DFT results

At the DFT (PBEsol) level, InAl2NP2 (Imm2) shows an aggregate shear-wave velocity V_S of 3.625 km/s and a Debye temperature from elastic wave velocities of 457.9 K.
According to r2SCAN meta-GGA, Sc2AgZn (Cmcm) has a lattice parameter a of 6.711 Å, a b-axis length of 9.610 Å, a lattice constant c of 4.772 Å, a density of 5.679 g/cm3 and a mean nearest-neighbour (NN) spacing of 2.869 Å.
At the N12 level, NbPt2Ni (I-4m2) shows a N(E) within ~0.2 eV of E_F of 0.517 states/eV per atom and a ⟨v_F⟩ of 4.130 10⁵ m/s.
At the DFT (PBEsol) level, anti-CdI2-type dititanium oxide shows a formation energy per atom of -1.9 eV atom⁻¹.
According to DFT-LDA, Ge2Sn5Si (Cmm2) ((001)-plane biaxial strain: +3%) (remark: without LO-TO splitting) has a highest optical phonon frequency at Γ of 329 1/cm.
According to BEEF-vdW, TaNbW8Mo2 intermetallic (P-1) has a N(E) within ~0.4 eV of E_F of 0.424 states/eV per atom and a mixing enthalpy with respect to C2/m NbW4Mo and C2/m TaW4Mo of 0.027 meV/atom.
At the MACE-MPA-0 (machine-learned potential) level, ScZr3Ga2 intermetallic (P-4m2) shows an elastic tensor component C44 of 27.76 GPa and a polycrystalline Poisson's ratio ν (Hill average) of 0.343.
According to HSE06 hybrid DFT, Ta2CrMn (P4/mmm) has a mean atomic volume of 14 Å^3/atom.